Calculations on K6Cu2O5 (C2/m) with DFT-r2SCAN yield an electron effective mass at 7° from [101] of 13 m0 and an electron effective mass along b of 44 m0.

Calculations on tetragonal Ca<sub>2</sub>Ag<sub>7</sub>Zn (P-4m2, #115) with DFT-r2SCAN yield an Ag 4d electron count per atom (filled states) of 9.9, an E<sub>F</sub>-referenced center of mass of the occupied Ag 4d partial DOS of -4.94 eV, a Zn 3d electron count per atom (filled states) of 10 and an E<sub>F</sub>-referenced center of mass of the occupied Zn 3d partial DOS of -7.46 eV.

With r²SCAN+U+rVV10, we obtain for monoclinic CsFeCrCl<sub>6</sub> (C2, #5) a first-neighbor distance r(Cr–Cl) of 2.35 Å, a first-neighbor distance r(Fe–Cl) of 2.47 Å and a first-neighbor distance r(Cs–Cl) of 3.41 Å.

Calculations on hexagonal Zr<sub>4</sub>AgC<sub>3</sub> (P6<sub>3</sub>/mmc, #194) with DFT-r2SCAN yield a position of the reflectivity dip of 450 nm and a reflectance at the dip minimum of 40 %.

Calculations on hexagonal CaLaTe<sub>2</sub> (P6<sub>3</sub>/mmc, #194) with r²SCAN+rVV10 yield an average volume of calcium atoms by Bader partitioning of 14.5 Å^3, an average volume of lanthanum atoms by Bader partitioning of 27.9 Å^3 and an average volume of tellurium atoms by Bader partitioning of 44.6 Å^3.

Calculations on rhombohedral Na<sub>6</sub>PoO<sub>6</sub> (R-3, #148) with DFT-r2SCAN yield a splitting of the top two valence bands of 0.00 eV.

With DFT-r2SCAN, we obtain for monoclinic K<sub>3</sub>CuPd<sub>2</sub>F<sub>9</sub> (C2/m, #12) a net spin moment of 0.00 μ_B/atom.

With DFT-r2SCAN, we obtain for hexagonal Sc<sub>6</sub>MgSb<sub>2</sub> (P-62m, #189) an absorption cross section per unit volume of a small sphere in water from 400 to 700 nm of 19 μm²/μm³ and an absorption cross section per unit volume of a small sphere in water from 700 to 1350 nm of 6.9 μm²/μm³.

With DFT-r2SCAN, we obtain for orthorhombic Am<sub>4</sub>Pd<sub>3</sub>Cu (Pmm2, #25) a ρλ figure of merit along the worst transport axis of 26.0 ×10⁻¹⁶ Ω m² and a spin polarization P of the electric current of -24 %.

Calculations on hexagonal CaCuSi (P-6m2, #187) with DFT-r2SCAN yield a first-neighbor distance r(Cu–Si) of 2.33 Å and a first-neighbor distance r(Ca–Si) of 3.16 Å.

Calculations on tetragonal PdAg<sub>3</sub>Au<sub>4</sub> (I4/mmm, #139) with DFT-r2SCAN yield a heat of formation of -0.10 eV atom⁻¹.

With DFT-r2SCAN, we obtain for hexagonal LaPt<sub>4</sub>Ga (P-6m2, #187) a compression modulus of 173 GPa.

With r²SCAN+rVV10 shifted to the HSE06 gap, we obtain for trigonal CsAgTcCl<sub>6</sub> (P-31c, #163) a calculated absorption onset relative to the band gap of 0.00 eV, an energy at which direct absorption first reaches 10 per micrometre of 2.73 eV, an α at 589 nm (direct transitions only) of 0.00 per μm and a limiting efficiency of a 0.5-micrometre-thick solar cell based on the direct absorption spectrum of 7.6 %.

Calculations on monoclinic Cs<sub>2</sub>CeAc<sub>2</sub>S<sub>6</sub> (C2/m, #12) with DFT-HSE06 yield a calculated E<sub>g</sub> of 2.53 eV.

With DFT-r2SCAN, we obtain for tetragonal TaV<sub>2</sub>Ga (P4/mmm, #123) a logarithmic volume derivative of the magnetic moment of 2.18 and a bulk modulus (K) of 142 GPa.

With DFT-r2SCAN, we obtain for tetragonal YCoIn<sub>5</sub> (P4/mmm, #123) an Y 4d electron count per atom (filled states) of 2.4, an E<sub>F</sub>-referenced center of mass of the occupied Y 4d partial DOS of -2.43 eV, a Co 3d electron count per atom (filled states) of 8.0, an E<sub>F</sub>-referenced center of mass of the occupied Co 3d partial DOS of -1.35 eV, an In 5s electron count per atom (filled states) of 1.1 and an E<sub>F</sub>-referenced center of mass of the occupied In 5s partial DOS of -5.88 eV.